Computed values

Compound & Space group & Method & Average Ca Bader charge [e] & Average Mo Bader charge [e] & Average F Bader charge [e] \\
\hline
Ca2MoF8 & C2/m & r2SCAN+U & 1.70 & 2.65 & -0.76 \\